First-principles data

[DFT (LDA)] Ni4TiSi3 (Cmm2): DOS within ~0.4 eV of EF = 0.505 states/eV per atom
[WC] Heusler ErPd2In: calculated bandgap = 0.00 eV
[r²SCAN+D3(BJ)] PbZnTe2 (P3m1), isolated sheet, 2-layer slab: electron effective mass = 0.11 m₀
[rev-vdW-DF2] In2S5 (C2/m): cell volume per atom = 23.6 Å³/atom
[AK13] stannite-type copper cobalt germanium sulfide (remark: not the ground state): maximum local spin moment = 2.386 μB
[rVV10] TaMoSe2Te2 (P3m1), As_Te center (site 1 of 4), substitution level 1/12: substitutional energy = 0.68 eV
[DFT-HSE06] Hf4C2AsTe (P-6m2), (11-20) slab, film thickness 5.1 Å: calculated bandgap = 0.00 eV
[DFT-HSE06] Sr3Lu4O9 (R3), neutral V_Lu center (site 4 of 4), 32 atoms per supercell, pure elements as reference (remark: doubtful: it includes the strain energy of another functional's geometry): formation energy = 14.02 eV
[DFT-HSE06] ZrPd2Si2 (Cmc21), (010) slab, film thickness 11.2 Å: work function = 4.21 eV
[TM] potassium chromium disulfide (R3m): calculated widest band gap in the vicinity of the Fermi level = 1.522 eV, calculated ε(lowest unoccupied) − ε(highest occupied) = 1.522 eV
[r²SCAN+SOC] Nb4IrPd3Si4 (Pm), neutral Pd_Nb center (site 2 of 4), cell size N_atoms = 24: DOS within ~0.4 eV of EF = 0.493 states/eV per atom
[DFT-r2SCAN] BiTeS2O (P4/nmm), (101) surface, 11.3 Å film: work function = 4.78 eV
[DD-r²SCANH] Ba3W2O9 (R-3m), Ca_Ba center (site 1 of 2), substitution level 1/12: calculated widest band gap in the vicinity of the Fermi level = 5.025 eV, calculated ε(lowest unoccupied) − ε(highest occupied) = 5.025 eV
[DFT-r2SCAN] SnPtO4 (I41md), (110) surface, 9.3 Å film: electron affinity χ = 6.38 eV
[HSE12+SOC] Li4SrBi2 (R-3m), (11-20) surface, 11.9 Å film: calculated bandgap = 0.79 eV
[r²SCAN+D3(BJ)] SnSTe (P21/c): absorption edge at α = 10 μm⁻¹ = 1.923 eV, optical reflectance for 589 nm light = 31.36 %, real refractive index (589 nm) = 3.388, real refractive index (193 nm) = 1.653, imaginary part of the refractive index at 193 nm = 1.875
[OFR2] 1T-PtS2 (P-3m1): calculated widest band gap in the vicinity of the Fermi level = 0.760 eV, calculated ε(lowest unoccupied) − ε(highest occupied) = 0.760 eV; vs measured: band gap = 0.95 eV (layer-type structure)
[DFT-PBEsol] germanium disulfide (Pc), Br_S center (site 7 of 12), substitution level 1/24 (remark: doubtful): net magnetic moment of the simulation cell (spin only) = 0.333 μB, maximum local spin moment = 0.073 μB
[DFT-r2SCAN] Y6BiP2Te3 (P-1), Zr substituting for Y (next to 1 Bi, 2 P and 3 Te), 1 in 18: substitutional energy = 1.46 eV
[DFT-r2SCAN] Hf2CSe MAX phase: DOS within ~0.4 eV of EF = 0.204 states/eV per atom
[rMS-RPBEl] HfRh2Cu (P4/mmm), neutral O_i center, 32 atoms per supercell, pure elements as reference (remark: doubtful: it includes the strain energy of another functional's geometry): formation energy = -0.15 eV
[DFT-r2SCAN] Sr5Tl3 (Fmmm), Cd_Tl center (10-fold site), substitution level 1/12: DOS within ~0.4 eV of EF = 0.993 states/eV per atom
[DFT-PBEsol] Zr3MoW (Cmcm) (remark: doubtful: it relaxed to a cell whose proportions differ from the given one's by over 8%): calculated bandgap = 0.00 eV
[DFT-r2SCAN] Sc4AgAl3 (Pmmm), neutral Al_Sc center (next to 8 Al), cell size N_atoms = 32: avg. 1NN radial relaxation around the defect (+ outward, − inward) = -0.108 Å, largest displacement of a host atom = 0.130 Å
[DFT-r2SCAN] KHgSe (C2/m), (001) slab, film thickness 7.2 Å: electron affinity χ = 2.31 eV
[BEEF-vdW] BaZrAs2O8 (C2/m), Ge_As center, substitution level 1/8 (remark: doubtful: it includes the strain energy of another functional's geometry): substitutional energy = 0.79 eV
[rVV10] PtTiNb2S8 (P3m1), Hf_Nb center (site 2 of 2), substitution level 1/8: DOS within ~0.4 eV of EF = 0.394 states/eV per atom
[vdW-DF-cx] Sr3Cu2O5 (Immm), (010) surface, 7.8 Å film: IP = 3.53 eV
[DFT-r2SCAN] In7GeN6As2 (Pmm2), dopants on mutually distant sites: DOS within ~0.4 eV of EF = 0.110 states/eV per atom
[DFT (LDA)] HfPt3Se8 (P-3m1), neutral V_Pt center (site 2 of 2), cell size N_atoms = 36: DOS within ~0.4 eV of EF = 0.332 states/eV per atom
[HISS] Y4Zn3Ga (R-3m), Er_Y center (next to 1 Ga and 7 Zn), Er doping level: 25%: DOS within ~0.4 eV of EF = 0.507 states/eV per atom, spin polarization ratio near the Fermi energy = 1.45 %, net magnetic moment of the simulation cell (spin only) = 3.297 μB, maximum local spin moment = 3.064 μB
[DFT (LDA)] Ti2InS (R3m): DOS within ~0.4 eV of EF = 0.765 states/eV per atom